Simulation summary

Within DFT-r2SCAN, the (0001) surface of NiSnSb (R-3m) (14.1 Å film) is found to have a near-Fermi-level density of states (DOS, window half-width ≈ 0.2 eV) of 0.540 states/eV per atom. The (110) surface of PtPdCu2 (Fm-3m) (10.5 Å film) was studied in DFT (LDA), where its near-Fermi-level density of states (DOS, window half-width ≈ 0.2 eV) equals 1.306 states/eV per atom. Within DFT-r2SCAN, the (100) surface of Ba2CaReO6 (I4/m) (5.9 Å film) is found to have a near-Fermi-level density of states (DOS, window half-width ≈ 0.2 eV) of 0.482 states/eV per atom. the WPt<sub>5</sub>(010) surface (Cmmm, #65) (11.7 Å film) was studied in optB88-vdW, where its near-Fermi-level density of states (DOS, window half-width ≈ 0.2 eV) equals 1.082 states/eV per atom. Within DFT-r2SCAN, a (010) film of TaW3 (about 9 Å thick ({110} on the underlying cubic axes)) is found to have a near-Fermi-level density of states (DOS, window half-width ≈ 0.2 eV) of 0.636 states/eV per atom. Within DFT (LDA), a (010) film of CaZr5N6 (about 15 Å thick ({110} on the underlying cubic axes), with As for the outermost N) is found to have a near-Fermi-level density of states (DOS, window half-width ≈ 0.2 eV) of 0.375 states/eV per atom. Within DFT (LDA), a two-dimensional crystal of ordered HfSe<sub>1.2</sub>Te<sub>0.8</sub> (Cm, #8) (2 layers) is found to have a near-Fermi-level density of states (DOS, window half-width ≈ 0.2 eV) of 0.135 states/eV per atom. ordered Hf<sub>0.5</sub>Zr<sub>0.5</sub>Pd<sub>2</sub>In (P-6m2, #187) was studied in r²SCAN+D3(BJ)+SOC, where its near-Fermi-level density of states (DOS, window half-width ≈ 0.2 eV) equals 0.560 states/eV per atom. Within DFT-r2SCAN, the TiMoN(100) surface (P4/nmm, #129) (7.6 Å film) is found to have a near-Fermi-level density of states (DOS, window half-width ≈ 0.2 eV) of 0.659 states/eV per atom. the PtPd<sub>2</sub>Au(11-20) surface (C2/m, #12) (5.6 Å film) was studied in DFT-PBEsol, where its near-Fermi-level density of states (DOS, window half-width ≈ 0.2 eV) equals 1.712 states/eV per atom. Sc2RuCo (Fm-3m) was studied in PBEsol+SOC, where its near-Fermi-level density of states (DOS, window half-width ≈ 0.2 eV) equals 0.654 states/eV per atom. Within DFT-PBEsol, the Pt<sub>2</sub>CuZn(11-20) surface (R-3m, #166) (8.3 Å film) is found to have a near-Fermi-level density of states (DOS, window half-width ≈ 0.2 eV) of 0.543 states/eV per atom. Within DFT (LDA), the Mg<sub>2</sub>Sc<sub>2</sub>Co(110) surface (I4/mmm, #139) (8.8 Å film) (remark: doubtful) is found to have a near-Fermi-level density of states (DOS, window half-width ≈ 0.2 eV) of 0.732 states/eV per atom. the Ca<sub>3</sub>IrIn<sub>3</sub>Ge<sub>2</sub>(10-10) surface (P-62m, #189) (6.3 Å film) was studied in optB88-vdW, where its near-Fermi-level density of states (DOS, window half-width ≈ 0.2 eV) equals 0.850 states/eV per atom. the Co<sub>4</sub>Ni<sub>5</sub>(100) surface (I4/mmm, #139) (11.0 Å film) was studied in DFT (LDA), where its near-Fermi-level density of states (DOS, window half-width ≈ 0.2 eV) equals 1.244 states/eV per atom, its spin polarization ratio near the Fermi energy equals -71.08 % and its max. atomic spin moment m<sub>s</sub> equals 1.856 μ_B. the Mg<sub>2</sub>Pd<sub>3</sub>Sn(10-10) surface (P-3m1, #164) (15.6 Å film) was studied in DFT-HSE06, where its near-Fermi-level density of states (DOS, window half-width ≈ 0.2 eV) equals 0.311 states/eV per atom. Within DFT-HSE06, Ba<sub>3</sub>Ge<sub>4</sub> (Immm, #71) is found to have a near-Fermi-level density of states (DOS, window half-width ≈ 0.2 eV) of 0.411 states/eV per atom. Within r²SCAN+D3(BJ), V<sub>3</sub>Mo (Cmcm, #63) is found to have a near-Fermi-level density of states (DOS, window half-width ≈ 0.2 eV) of 1.262 states/eV per atom. Within r²SCAN+rVV10, the (100) surface of Ta2W3Si10 (C2/m) (12.5 Å film) is found to have a near-Fermi-level density of states (DOS, window half-width ≈ 0.2 eV) of 0.357 states/eV per atom. A sheet of Nb2Se (P4/nmm) (3 layers) was studied in r²SCAN+D3(BJ), where its near-Fermi-level density of states (DOS, window half-width ≈ 0.2 eV) equals 0.578 states/eV per atom. Ti<sub>4</sub>SnBiN<sub>2</sub> (P-6m2, #187) was studied in DFT-r2SCAN, where its near-Fermi-level density of states (DOS, window half-width ≈ 0.2 eV) equals 0.589 states/eV per atom. A (110) thin film of VFe<sub>2</sub>Pt<sub>3</sub> (about 8 Å thick ({110} on the underlying tetragonal axes), with Mn for the outermost Fe) was studied in DFT-r2SCAN (remark: doubtful), where its near-Fermi-level density of states (DOS, window half-width ≈ 0.2 eV) equals 0.748 states/eV per atom, its spin polarization ratio near the Fermi energy equals -25.14 % and its max. atomic spin moment m<sub>s</sub> equals 4.320 μ_B. the LaGa<sub>3</sub>Al(100) surface (I4mm, #107) (9.0 Å film) was studied in DFT-HSE06, where its near-Fermi-level density of states (DOS, window half-width ≈ 0.2 eV) equals 0.252 states/eV per atom. Within AM05, RhPt<sub>4</sub> (R-3m, #166) is found to have a near-Fermi-level density of states (DOS, window half-width ≈ 0.2 eV) of 1.834 states/eV per atom.